## HfV2O6 (C2/m), (110) surface, 6.5 Å film
HISS results
remark: doubtful: it includes the strain energy of another functional's geometry
surface energy: 0.72 J m-2

## LiAuH2 (No. 166), (11-20)-oriented surface, thickness t = 14.1 Å
rev-vdW-DF2 results
remark: doubtful: it includes the strain energy of another functional's geometry
surface energy: 0.49 J m-2

## TiMo5Al2 (No. 166)
r2SCAN+SOC results
electronic density of states near the Fermi level (within about 0.4 eV): 1.071 states/eV per atom

## Ga6Se5S, neutral selenium vacancy (V_{Se}) (site 4 of 5) in a sheet, 36-site supercell, all Δμ = 0 relative to the elemental phases
r²SCAN results
formation energy E_f: 3.05 eV

## YIr2B2 (No. 70), (010)-oriented surface, thickness t = 9.2 Å
HSE12 results
electronic density of states near the Fermi level (within about 0.2 eV): 0.219 states/eV per atom

## NbAlC (No. 129), (110)-oriented surface, thickness t = 8.9 Å
HSE06 results
remark: doubtful: it includes the strain energy of another functional's geometry
surface energy: 1.31 J m-2

## silver(II) sulfate (No. 2), neutral oxygen vacancy (V_{O}) (site 4 of 4), simulation box of 36 atoms
LDA results
electronic density of states near the Fermi level (within about 0.4 eV): 0.286 states/eV per atom

## Hf3Si (No. 82), (100)-oriented surface, thickness t = 10.8 Å
r²SCAN results
electronic density of states near the Fermi level (within about 0.2 eV): 0.796 states/eV per atom

## Zn25Fe2Se27 (No. 119), intermediate pair
r2SCAN+rVV10 results
total spin magnetic moment of the cell: 8 μB
maximum local spin moment: 3.437 μB

## Zr4C3P (No. 194), neutral hydrogen at an interstitial site (H_{i}), 48-site supercell, all Δμ = 0 relative to the elemental phases
HSE06 results
remark: doubtful: it includes the strain energy of another functional's geometry
formation energy E_f: 0.81 eV

## CuCr2Te4 (I41/amd), Bi substituting for Cu, 1 in 4
r2SCAN+rVV10 results
remark: doubtful: it includes the strain energy of another functional's geometry
energy of substitution: 1.20 eV

## Ba2MgBi2 (No. 36), (100)-oriented surface, thickness t = 9.9 Å
PET-MAD-S 1.6 (machine-learned potential) results
surface energy: 0.65 J m-2